Calculated properties

tetragonal Ir3RuCa2Si4 (space group P-4m2, No. 115) was studied in HISS, where its electronic density of states near the Fermi level (within about 0.4 eV) equals 0.317 states/eV per atom.

Within HSE12, tetragonal Ru3HfSc2 (space group P4/mmm, No. 123) is found to have an electronic density of states near the Fermi level (within about 0.4 eV) of 0.410 states/eV per atom.

Neutral titanium on the tantalum site in orthorhombic TaTi2HfN4 (space group Pmm2, No. 25) (32-atom cell) was studied in WC, where its electronic density of states near the Fermi level (within about 0.4 eV) equals 0.400 states/eV per atom.

Within GGA-PBEsol, hexagonal Re4ZrHf (space group P6_3mc, No. 186) is found to have an electronic density of states near the Fermi level (within about 0.4 eV) of 0.896 states/eV per atom and a formation energy referenced to the P63/mmc phases of HfRe2 and ZrRe2 of -0.370 meV per atom.

Within TASK, an aluminum atom occupying a gallium lattice site in tetragonal GaFeHf4 (space group P4/mcc, No. 124) (1 in 4) is found to have an electronic density of states near the Fermi level (within about 0.4 eV) of 0.832 states/eV per atom.

Within HSE06 hybrid DFT, Hf2Zr2TiN5 (space group I4mm) is found to have an electronic density of states near the Fermi level (within about 0.4 eV) of 0.307 states/eV per atom.

Within GGA-PBEsol, a neutral C vacancy (site 4 of 6) in Hf7TaC6N2 (space group Cm) (48-atom cell) is found to have an electronic density of states near the Fermi level (within about 0.4 eV) of 0.198 states/eV per atom.

Within r2SCAN meta-GGA, S substituting for Te (site 3 of 3) in HfZr2Se3Te3 (space group P3m1) (1 in 12) is found to have an electronic density of states near the Fermi level (within about 0.4 eV) of 0.190 states/eV per atom.

A cobalt atom occupying a silicon lattice site in tetragonal Hf3Si2 (space group P4/mbm, No. 127) (1 in 12) was studied in GGA-PBEsol, where its electronic density of states near the Fermi level (within about 0.4 eV) equals 0.720 states/eV per atom.

Within DFT-LDA, a nickel atom occupying a platinum lattice site (6-fold site) in cubic Pt5Pu (space group F-43m, No. 216) (1 in 20) (remark: not the ground state) is found to have an electronic density of states near the Fermi level (within about 0.4 eV) of 1.808 states/eV per atom, a DOS spin polarization near E_F of 62.19 %, a total spin moment per cell of 15.43 μ_B and a highest spin magnetic moment among all atomic sites of 4.388 μ_B.

Neutral platinum on the copper site in tetragonal CuPt6Hf (space group P4/mmm, No. 123) (32-atom cell) was studied in BEEF-vdW, where its electronic density of states near the Fermi level (within about 0.4 eV) equals 0.819 states/eV per atom.

A neutral vacant barium site in rhombohedral BiCaBa2O6 (space group R-3, No. 148) (30-atom cell) was studied in TPSS, where its electronic density of states near the Fermi level (within about 0.4 eV) equals 0.952 states/eV per atom.

Within HSE06 hybrid DFT, a cobalt atom occupying a ruthenium lattice site (next to 8 Al, 2 Ni and 4 Ru) in tetragonal Al7Ni2Ru5 (space group P4/mmm, No. 123) (20% Co) is found to have an electronic density of states near the Fermi level (within about 0.4 eV) of 0.387 states/eV per atom, a DOS spin polarization near E_F of 9.73 %, a total spin moment per cell of 0.460 μ_B and a highest spin magnetic moment among all atomic sites of 1.169 μ_B.

tetragonal In3AuZr4 (space group P4/mmm, No. 123) was studied in HSE06 hybrid DFT, where its electronic density of states near the Fermi level (within about 0.4 eV) equals 0.506 states/eV per atom.

trigonal Al2CuNi3Hf2 (space group P3m1, No. 156) was studied in HLE17, where its electronic density of states near the Fermi level (within about 0.4 eV) equals 0.666 states/eV per atom.

Within r²SCAN+SOC, a zirconium atom occupying a hafnium lattice site (site 3 of 3) in tetragonal TiHf5C6 (space group P4/mmm, No. 123) (1 in 20) is found to have an electronic density of states near the Fermi level (within about 0.4 eV) of 0.126 states/eV per atom.

A neutral vacant tantalum site (site 1 of 2) in orthorhombic MoWTaP3 (space group Pmm2, No. 25) (48-atom cell) was studied in HSE06 hybrid DFT, where its electronic density of states near the Fermi level (within about 0.4 eV) equals 0.284 states/eV per atom.

Within r2SCAN meta-GGA, In2BiSe4 (space group Imma) is found to have an electronic density of states near the Fermi level (within about 0.4 eV) of 0.255 states/eV per atom.

A scandium atom occupying a tantalum lattice site (next to 12 Co and 4 Ta) in tetragonal Co8Ta3Ti (space group P-4m2, No. 115) (1 in 6) was studied in r²SCAN+rVV10, where its electronic density of states near the Fermi level (within about 0.4 eV) equals 1.047 states/eV per atom, its DOS spin polarization near E_F equals -4.68 %, its total spin moment per cell equals 20.29 μ_B and its highest spin magnetic moment among all atomic sites equals 1.469 μ_B.

A vanadium atom occupying a titanium lattice site in GaTi2C MAX phase (space group P6_3/mmc, No. 194) (1 in 16) was studied in HSEsol, where its electronic density of states near the Fermi level (within about 0.4 eV) equals 0.262 states/eV per atom.

A lanthanum atom occupying a barium lattice site in tetragonal Ga3CuBa2Ge4 (space group P-4m2, No. 115) (25% La) was studied in BEEF-vdW (remark: doubtful), where its electronic density of states near the Fermi level (within about 0.4 eV) equals 0.346 states/eV per atom.

Within r2SCAN meta-GGA, a bismuth atom occupying a silicon lattice site in orthorhombic Al3FeSi2 (space group Pbcn, No. 60) (1 in 8) is found to have an electronic density of states near the Fermi level (within about 0.4 eV) of 0.231 states/eV per atom.

Within GGA-PBEsol, a copper atom occupying a rhodium lattice site in cubic Rh4MgSr (space group F-43m, No. 216) (3.12% Cu) is found to have an electronic density of states near the Fermi level (within about 0.4 eV) of 1.066 states/eV per atom.

Neutral palladium on the iridium site in tetragonal Ni2PdIrSi2 (space group P4mm, No. 99) (24-atom cell) was studied in GGA-PBEsol, where its electronic density of states near the Fermi level (within about 0.4 eV) equals 0.318 states/eV per atom.